Computed values

Sc on Hf's site next to Sc on Hf's site in HfZrO4 in Pc (polar orthorhombic phase, Hf and Zr in alternate (001) planes, charge 0, atom: Sc with 7 O at 2.10 to 2.37 Å, part of the defect) was studied in HSE06 ΔSCF on r²SCAN geometries (remark: such values missed their lab check, which had only other elements), where its core-level Sc 2p binding-energy shift (relative to Sc on Hf's site at charge -1) equals 0.23 eV. Within HSE06 ΔSCF on r²SCAN geometries, a defect pair of a sulfur substitutional on carbon and a scandium substitutional on silicon (S_C–Sc_Si) in 4H-SiC (4H polytype, charge +1, on the C site with 4 Si at 1.89 Å and the Si site with 4 C at 1.88 to 1.89 Å, atom: Sc with 4 C at 2.07 to 2.37 Å, 1 S at 2.46 Å and 3 Si at 2.68 Å, part of the defect) (remark: such values missed their lab check, which had only other elements) is found to have a core-level Sc 2p binding-energy shift (relative to Sc on Si's site at charge -1) of 0.65 eV. Within r²SCAN ΔSCF, a defect pair of a fluorine substitutional on oxygen and the oxygen vacancy (F_O–V_O) in cubic Sc2O3 (charge -1, atom: Sc with 4 O at 2.05 to 2.22 Å and 1 F at 2.55 Å, 2.0 Å from the defect) (remark: such values missed their lab check, which had only other elements) is found to have a core-level Sc 2p binding-energy shift (relative to the same site in the perfect crystal) of -2.72 eV, a core-level Sc 2p binding-energy shift (relative to the mean over Sc's sites in the perfect crystal) of -2.74 eV, an initial-state part of the Sc 2p shift (relative to the same site in the perfect crystal) of -1.09 eV and a final-state (screening) part of the Sc 2p shift (relative to the same site in the perfect crystal) of -1.63 eV.